IrPt in R3̄m (SL with (m, n) = (2, 2)) was studied in PBEsol, where its ρ × λ parallel to the c axis equals 5.916 10⁻¹⁶ Ω m². Within vdW-DF, IrPd in P4/mmm (SL with (m, n) = (1, 1)) is found to have a ρ × λ parallel to the c axis of 5.169 10⁻¹⁶ Ω m². Within r2SCAN, hexagonal close-packed Os is found to have a ρ × λ parallel to the c axis of 4.344 10⁻¹⁶ Ω m². PdRh in R-3m (1 + 1 superlattice) was studied in PBE, where its ρ × λ parallel to the c axis equals 3.783 10⁻¹⁶ Ω m².